{"formula": "MgLaPd", "sg": "C2/m, monoclinic", "case": "pressure: 2 GPa", "xc": "DFT (r2SCAN)", "unit-cell edge length a [Å]": 11.62, "b [Å]": 4.693, "lattice parameter c [Å]": 5.439, "calculated density [g/cm^3]": 6.158, "mean distance to the closest neighbouring atom [Å]": 2.754, "average distance from the Pd site to its 9 nearest neighbors [Å]": 2.927}
{"formula": "SmLa2O4Cl", "sg": "P4/mmm", "xc": "DFT (r2SCAN)", "volume [Å³/atom]": 18.7}
{"formula": "tantalum ditelluride", "sg": "R3m, rhombohedral", "case": "pressure: 6 GPa", "xc": "HSE12s", "density of states within about 0.2 eV of the Fermi energy [states/eV per atom]": 0.669, "average Fermi velocity [10⁵ m/s]": 3.583}
{"formula": "Ca4Bi2O", "sg": "I4/mmm", "xc": "WC", "theoretical electronic band gap [eV]": 0.80}
{"formula": "InSH", "sg": "Pm, monoclinic", "xc": "rev-vdW-DF2", "volume [Å³/atom]": 22.8}
{"formula": "SiSe2", "sg": "Ibam", "case": "-0.75% uniaxial strain along [100]", "xc": "r2SCAN+D3(BJ)", "remark": "doubtful: it relaxed to a cell whose proportions differ from the given one's by over 8%", "CBM effective mass [mₑ]": 0.68}
{"formula": "NaLi2IrH6", "sg": "P-3m1", "xc": "SG4", "C33 [GPa]": 78.41, "C44 [GPa]": 4.94, "VRH Poisson's ratio": 0.255}
{"formula": "Ta2W6NbMo", "sg": "Amm2", "xc": "hybrid DFT (HSE06)", "theoretical electronic band gap [eV]": 0.00}
{"formula": "Zr4Te3Se5", "sg": "Pm", "xc": "DFT (r2SCAN)", "average distance from the Zr site to its 6 nearest neighbors [Å]": 2.774}
{"formula": "Tl2PbGe2Te4", "sg": "C2/m, monoclinic", "xc": "hybrid DFT (HSE06)", "theoretical electronic band gap [eV]": 0.67}
{"formula": "CoIrNi4Zn2C2", "sg": "I4/mmm, tetragonal", "xc": "hybrid DFT (HSE06)", "C33 [GPa]": 551.3, "C44 [GPa]": 79.62, "VRH Poisson's ratio": 0.321, "longitudinal sound speed in the polycrystalline material [km/s]": 5.993, "speed of sound (shear waves, polycrystal) [km/s]": 3.078, "Debye temperature ΘD from the average sound velocity [K]": 464.1}
{"formula": "ZnSnCl6", "sg": "P312, trigonal", "xc": "DFT (r2SCAN)", "lowest optical phonon frequency at Γ (imaginary shown as negative) [cm^-1]": 56.01}
{"formula": "Zn2HgTe3", "sg": "P1", "case": "+2.4% uniaxial strain along [001]", "xc": "r2SCANh", "theoretical min. direct gap [eV]": 1.075}
{"formula": "MgMnZn2N", "sg": "P4/mmm, tetragonal", "xc": "LDA+SOC", "remark": "not the ground state", "density of states within about 0.2 eV of the Fermi energy [states/eV per atom]": 0.629, "maximum local spin moment [Bohr magnetons]": 2.210, "largest magnitude of the atomic orbital moment μL [Bohr magnetons]": 0.039}
{"formula": "C16H8N2", "sg": "P-1, triclinic", "case": "pressure: 3 GPa", "xc": "r2SCAN+D3(BJ)", "longest center-to-vertex distance in the H coordination polyhedron [Å]": 1.081, "volume change [%]": -13.28}
{"formula": "lead polonide", "sg": "F-43m, cubic", "xc": "DFT (PBEsol)", "remark": "without LO-TO splitting", "highest phonon wavenumber at q = 0 (without LO–TO splitting) [cm^-1]": 91}